Computed values

[DFT (r2SCAN)] In (indium) [#139], dilute-limit K incorporation: heat of solution of K on In's site = -0.35 eV, heat of solution of K on In's site at saturation = 0.98 eV, change of volume by one atom of K on In's site = 14.4 Å³